At the harmonic transition-state theory on r2SCAN+rVV10//rev-vdW-DF2 level, the reaction SiH2F* → SiH2* + F* on Si-terminated hexagonal MoSi2(10-11) (remark: the same calculation in rev-vdW-DF2 missed its lab check on barriers; the surface itself rearranges; further bonds break past the saddle) shows a 300 °C reverse rate constant per site at unit coverages, log10(k/s⁻¹) of 9.7.

At the harmonic transition-state theory on r2SCAN+rVV10//rev-vdW-DF2 level, *SiFI3 → *SiFI2 + *I on TaSi2(10-12) (Si-terminated) (remark: the same calculation in rev-vdW-DF2 missed its lab check on barriers; the surface itself rearranges) shows a 300 °C reverse rate constant per site at unit coverages, log10(k/s⁻¹) of -3.7.

At the harmonic transition-state theory on rev-vdW-DF2 level, the reaction SiH4* + Cl* → SiH3* + HCl* on Si-terminated C54-TiSi2(111) precovered with 10.3 Cl per nm² (surface cell area 1.36 nm²) (remark: this method missed its lab check on clean surfaces' barriers; the surface itself rearranges; the layer rearranges into a lower form than its reference; an adsorbed state may be short-lived; the layer has a lower arrangement that the search missed; the layer rearranges into a higher form than its reference, and a lower one may exist; may include a further rebuilding of the surface; a lower path may have been missed; only an estimate, as no saddle converged) shows a 300 °C reverse rate constant per site at unit coverages, log10(k/s⁻¹) of -1.3.

According to harmonic transition-state theory on rev-vdW-DF2, the reaction Mo(NH2)Br* + H* → Mo(NH2)* + HBr* on Mo/N-terminated β-Mo2N(001) (remark: this method missed its lab check on barriers; the saddle is only one stage's, and another may be higher; DFT didn't follow the whole path) has a 300 °C reverse rate constant per site at unit coverages, log10(k/s⁻¹) of 13.1.

According to harmonic transition-state theory on RPBE//rev-vdW-DF2, dissociation of adsorbed Si2H6 into 2 adsorbed SiH3 on Mo(110) at a Cl precoverage of 8.9 nm⁻² (surface cell area 1.12 nm²) (remark: the layer rearranges into a higher form than its reference, and a lower one may exist; only an estimate, as no saddle converged) has a 300 °C reverse rate constant per site at unit coverages, log10(k/s⁻¹) of 9.3 and a log10 of the reactive sticking coefficient at 300 °C, neglecting site blocking by the layer of -28.8.

At the harmonic transition-state theory on optB88-vdW//rev-vdW-DF2 level, the reaction Cu(CH3C(O)CHC(CH2)O)(P(CH3)3)* → Cu(P(CH3)3)* + CH3C(O)CHC(CH2)O* on Al-terminated θ-CuAl2(001) (remark: the same calculation in rev-vdW-DF2 missed its lab check on barriers; no saddle was found on the path; a reactant or product has no intact minimum) shows a 300 °C reverse rate constant per site at unit coverages, log10(k/s⁻¹) of 3.6.

According to harmonic transition-state theory on r2SCAN+rVV10//rev-vdW-DF2, the step Al(C2H5)(ad) + H(ad) → Al(ad) + C2H6(ad) on the Al termination of Al3Ta(110) (remark: the same calculation in rev-vdW-DF2 missed its lab check on barriers) has a 300 °C reverse rate constant per site at unit coverages, log10(k/s⁻¹) of -4.7.

At the harmonic transition-state theory on r2SCAN+rVV10//rev-vdW-DF2 level, SiHCl(a) → SiCl(a) + H(a) on the Ru(0001) facet (remark: the same calculation in rev-vdW-DF2 missed its lab check on barriers) shows a 300 °C reverse rate constant per site at unit coverages, log10(k/s⁻¹) of 10.1.

According to harmonic transition-state theory on RPBE//rev-vdW-DF2, the reaction SiBr3Cl* → SiBr2Cl* + Br* on Si-terminated ZrSi2(021) (axes c < a < b) has a 300 °C reverse rate constant per site at unit coverages, log10(k/s⁻¹) of -2.3 and a log10 of the reactive sticking coefficient at 300 °C of -10.6.

At the harmonic transition-state theory on r2SCAN+rVV10//rev-vdW-DF2 level, Al(CH3)3I* → Al(CH3)2I* + CH3* on Al-terminated Al3Ti(110) (remark: the same calculation in rev-vdW-DF2 missed its lab check on barriers; an adsorbate has partly split; only an estimate, as no saddle converged) shows a 300 °C reverse rate constant per site at unit coverages, log10(k/s⁻¹) of 5.7.

At the harmonic transition-state theory on r2SCAN+rVV10//rev-vdW-DF2 level, the dissociation step *I2 → 2 *I on the (111) facet of Al3Sc terminated by both Al and Sc (remark: the same calculation in rev-vdW-DF2 missed its lab check on barriers; no saddle, as the path falls straight to the products; a reactant or product has no intact minimum) shows a 300 °C reverse rate constant per site at unit coverages, log10(k/s⁻¹) of -8.4.

At the harmonic transition-state theory on RPBE//rev-vdW-DF2 level, splitting of Ti(NH2)(HI)I2* into Ti(NH2)I2* + HI* on the mixed nitrogen/titanium-terminated TiN(100) surface (remark: the path may not begin at the reactant's pose) shows a 300 °C reverse rate constant per site at unit coverages, log10(k/s⁻¹) of 9.8.

According to harmonic transition-state theory on rev-vdW-DF2, the surface reaction PtCl(CO)2(a) → PtCl(CO)(a) + CO(a) over Si-terminated PtSi(011) (axes b < a < c) (remark: this method missed its lab check on barriers; the barrier may be too low, as DFT didn't follow the whole path) has a 300 °C reverse rate constant per site at unit coverages, log10(k/s⁻¹) of 4.2.

At the harmonic transition-state theory on optB88-vdW//rev-vdW-DF2 level, *NbCl4 → *NbCl3 + *Cl on NbSi2(10-12) (Si-terminated) (remark: the same calculation in rev-vdW-DF2 missed its lab check on barriers; the surface itself rearranges; the saddle is mainly another motion than the bond's breaking) shows a 300 °C reverse rate constant per site at unit coverages, log10(k/s⁻¹) of 5.2.

At the harmonic transition-state theory on r2SCAN+rVV10//rev-vdW-DF2 level, the reaction cyclo[CH(SiH3)CHCHCHCH]* → cyclo[CH(SiH2)CHCHCHCH]* + H* on Si-terminated MnP-type RhSi(011) (axes b < a < c) (remark: the same calculation in rev-vdW-DF2 missed its lab check on barriers; the barrier may be too low, as DFT didn't follow the whole path; it probably has a faster way to split) shows a 300 °C reverse rate constant per site at unit coverages, log10(k/s⁻¹) of 2.7 and a log10 of the reactive sticking coefficient at 300 °C of 0.0.

According to harmonic transition-state theory on rev-vdW-DF2, the reaction Al(CH3CH(CH2)CH3)(EtCp)* → Al(EtCp)* + CH3CH(CH2)CH3* on Al/Co-terminated CoAl(110) (remark: this method missed its lab check on barriers) has a 300 °C reverse rate constant per site at unit coverages, log10(k/s⁻¹) of 5.1.

At the harmonic transition-state theory on r2SCAN+rVV10//rev-vdW-DF2 level, the reaction SiCl3N(C(CH3)(NCH3))(CH3)* → SiCl2N(C(CH3)(NCH3))(CH3)* + Cl* on Ni/Si-terminated NiSi(111) (remark: the same calculation in rev-vdW-DF2 missed its lab check on barriers) shows a 300 °C reverse rate constant per site at unit coverages, log10(k/s⁻¹) of -11.2 and a log10 of the reactive sticking coefficient at 300 °C of -2.3.

At the harmonic transition-state theory on rev-vdW-DF2 level, AlH(CH3)2* + TiI4* -> AlH(CH3)2I* + TiI3* on γ-TiAl(110) with Al termination (remark: this method missed its lab check on barriers; an adsorbate has partly split; close to its periodic image, so may depend on the cell's size; only an estimate, as no saddle converged) shows a 300 °C reverse rate constant per site at unit coverages, log10(k/s⁻¹) of 1.0.

According to harmonic transition-state theory on optB88-vdW//rev-vdW-DF2, NH(a) → H(a) + N(a) on the Rh(111) surface predosed with carbon to a coverage of 4.0 atoms/nm² (surface cell area 1.01 nm²) (remark: the same calculation in rev-vdW-DF2 missed its lab check on clean surfaces' barriers) has a 300 °C reverse rate constant per site at unit coverages, log10(k/s⁻¹) of 5.9.

At the harmonic transition-state theory on optB88-vdW//rev-vdW-DF2 level, I-precovered Ir(111) (6.8 × 10¹⁴ I cm⁻²): H2* → 2 H* (surface cell area 1.03 nm²) (remark: the same calculation in rev-vdW-DF2 missed its lab check on clean surfaces' barriers; getting through the layer probably has a higher barrier; no saddle was found on the path) shows a 300 °C reverse rate constant per site at unit coverages, log10(k/s⁻¹) of 12.4 and a log10 of the reactive sticking coefficient at 300 °C, neglecting site blocking by the layer of -3.6.

According to harmonic transition-state theory on RPBE//rev-vdW-DF2, the reaction Mo(CO)5* → Mo(CO)4* + CO* on Si-terminated Mo3Si(110) (remark: the saddle is mainly another motion than the bond's breaking) has a 300 °C reverse rate constant per site at unit coverages, log10(k/s⁻¹) of 0.7.

At the harmonic transition-state theory on RPBE//rev-vdW-DF2 level, *SiClI3 → *SiI3 + *Cl on CoSi2(111) (Si-terminated) shows a 300 °C reverse rate constant per site at unit coverages, log10(k/s⁻¹) of -1.0 and a log10 of the reactive sticking coefficient at 300 °C of -16.1.

According to harmonic transition-state theory on r2SCAN+rVV10//rev-vdW-DF2, the dissociation of adsorbed AlH(CH3)2 into adsorbed Al(CH3)2 and H on Al/Ni-terminated NiAl(110) with 12.8 preadsorbed Al atoms per nm² (surface cell area 0.94 nm²) (remark: the same calculation in rev-vdW-DF2 missed its lab check on clean surfaces' barriers; an adsorbed state may be short-lived; the surface itself rearranges) has a 300 °C reverse rate constant per site at unit coverages, log10(k/s⁻¹) of 12.3.

According to harmonic transition-state theory on rev-vdW-DF2, dissociation of adsorbed SiBr3I into SiBr3* and I* on Si-terminated t-WSi2(112) (tetragonal) (remark: this method missed its lab check on barriers) has a 300 °C reverse rate constant per site at unit coverages, log10(k/s⁻¹) of -0.6 and a log10 of the reactive sticking coefficient at 300 °C of 0.0.

At the harmonic transition-state theory on r2SCAN+rVV10//rev-vdW-DF2 level, the H2O + F → HF + OH reaction with all species adsorbed on Cu(111) (remark: the same calculation in rev-vdW-DF2 missed its lab check on barriers) shows a 300 °C reverse rate constant per site at unit coverages, log10(k/s⁻¹) of 12.5.

According to harmonic transition-state theory on optB88-vdW//rev-vdW-DF2, AlHCl* → AlCl* + H* on Al/Ir-terminated IrAl(110) (remark: the same calculation in rev-vdW-DF2 missed its lab check on barriers) has a 300 °C reverse rate constant per site at unit coverages, log10(k/s⁻¹) of 10.7.

At the harmonic transition-state theory on rev-vdW-DF2 level, the reaction SiClN(C(CH3)(NCH3))(CH3)* → Me-amd* + SiCl* on Sc/Si-terminated ScSi(010) (axes c < a < b) (Me-amd: N,N'-dimethylacetamidinate) (remark: this method missed its lab check on barriers; the program warned about an electronic state; a bond is so stretched that an adsorbate may be little more than its pieces; the barrier may be far too high, as the path may not begin at the reactant's lowest pose; no saddle was found on the path; further bonds break past the saddle) shows a 300 °C reverse rate constant per site at unit coverages, log10(k/s⁻¹) of -3.0.

At the harmonic transition-state theory on optB88-vdW//rev-vdW-DF2 level, splitting of W(CH3)Br4* into co-products WBr4* and CH3* on the (110) face of tungsten (remark: the same calculation in rev-vdW-DF2 missed its lab check on barriers; the saddle has no imaginary mode on a rigid slab; a reactant or product has no intact minimum; further bonds break past the saddle) shows a 300 °C reverse rate constant per site at unit coverages, log10(k/s⁻¹) of 4.8.

At the harmonic transition-state theory on optB88-vdW//rev-vdW-DF2 level, the conversion of adsorbed AlH(CH3)2F and adsorbed RhF5 into adsorbed Rh(CH3)F5 and adsorbed AlH(CH3)F on Al/Rh-terminated RhAl(110) (remark: the same calculation in rev-vdW-DF2 missed its lab check on barriers; only an estimate, as no saddle converged) shows a 300 °C reverse rate constant per site at unit coverages, log10(k/s⁻¹) of 11.8.

At the harmonic transition-state theory on RPBE//rev-vdW-DF2 level, the reaction SiCl2F2* → SiClF2* + Cl* on Ni-terminated δ-Ni2Si(100) (axes b < a < c) shows a 300 °C reverse rate constant per site at unit coverages, log10(k/s⁻¹) of 0.2 and a log10 of the reactive sticking coefficient at 300 °C of -8.7.

At the harmonic transition-state theory on rev-vdW-DF2 level, the elementary step CHC* → CH* + C* on CoSi(100) with mixed Co/Si termination (remark: this method missed its lab check on barriers; the surface itself rearranges) shows a 300 °C reverse rate constant per site at unit coverages, log10(k/s⁻¹) of 5.4.